DFT results

a-InGaZnO (In:Ga:Zn = 3:1:2), Zn atom (neighbours O at 1.88, 1.92 and 1.94 Å; H at 1.85 Å; nearest metal Ga at 2.88 Å; 1.85 Å from the defect) at an O vacancy holding one H (charge +1; as H on metal; the missing O was bonded to 1 In and 2 Zn; nearest metals Zn at 1.9 Å, Zn at 2.0 Å, In at 2.1 Å, In at 3.3 Å and Ga at 3.4 Å)
functional: LAK ΔSCF on r²SCAN geometries
remark: not checked against measurements; a learned potential made the glass; without the cell's charged background, about 0.2 eV higher per unit of positive charge
Zn 2p binding energy relative to the average for zinc in the defect-free film: 0.42 eV

amorphous oxide of Ga and Zn in the atomic ratio 1:1, Zn atom (neighbours O at 1.93, 1.95, 1.95 and 2.06 Å; nearest metal Ga at 2.88 Å; 2.94 Å from the defect) at interstitial H (charge +1; as a hydroxyl; nearest metals Ga at 2.4 Å, Zn at 2.6 Å, Zn at 2.9 Å, Ga at 3.2 Å and Zn at 3.2 Å)
functional: r²SCAN ΔSCF
remark: not checked against measurements; a learned potential made the glass; includes a lasting rearrangement of the glass; without the cell's charged background, about 0.2 eV higher per unit of positive charge
Zn 2p binding energy relative to the average for zinc in the defect-free film: 0.19 eV

a-InGaZnO (In:Ga:Zn = 2:1:2), Zn atom (neighbours O at 1.94, 1.97, 1.98 and 2.00 Å; nearest metal Ga at 3.00 Å; 2.6 Å from the defect) at interstitial H (charge +1; as a hydroxyl; nearest metals Ga at 2.5 Å, Ga at 2.5 Å, Zn at 2.6 Å, In at 2.7 Å and In at 2.7 Å)
functional: HSE06 ΔSCF on r²SCAN geometries
remark: not checked against measurements; a learned potential made the glass; includes a lasting rearrangement of the glass; without the cell's charged background, about 0.2 eV higher per unit of positive charge
Zn 2p binding energy relative to the average for zinc in the defect-free film: -0.09 eV

a-InGaZnO (In:Ga:Zn = 5:1:3), Zn atom (neighbours O at 1.90, 1.97 and 1.99 Å; H at 1.66 Å; nearest metal Zn at 2.63 Å; 1.66 Å from the defect) at an O vacancy holding one H (charge +1; as H on metal; the missing O was bonded to 2 In and 2 Zn; nearest metals Zn at 1.8 Å, In at 2.2 Å, In at 2.2 Å, Zn at 2.9 Å and Zn at 3.5 Å)
functional: LAK ΔSCF on r²SCAN geometries
remark: not checked against measurements; a learned potential made the glass; without the cell's charged background, about 0.2 eV higher per unit of positive charge
Zn 2p binding energy relative to the average for zinc in the defect-free film: 0.38 eV